## monoclinic CaRuGe2 in P21/m, no spin
r²SCAN results
formation energy: -0.53 eV/atom

## Zr2GeO2 in P-1
r²SCAN results
formation energy: -2.52 eV/atom

## Ti8OsCu2Te in P-1
HSE06+D3 results
formation energy: -0.25 eV/atom

## tetragonal MgTiNb2 in P4/nmm, no spin
r²SCAN results
formation energy: 0.15 eV/atom